DFT results

| formula | space group | system | method | remark | log₁₀ of the permeability Φ (atoms m⁻¹ s⁻¹) at 400 °C | log₁₀ of the permeability Φ (atoms m⁻¹ s⁻¹) at 800 °C |
|---|---|---|---|---|---|---|
| trinickel aluminide (Ni₃Al) | Pm-3m | phosphorus hopping between interstitial positions, kick-out path with P replacing Ni, in 1 bar P2, treated as a dilute solid solution with no compound precipitation | r²SCAN + harmonic transition-state theory | not checked against measurements; run without spin, though r2SCAN would give the crystal moments | 8.4 | 11.9 |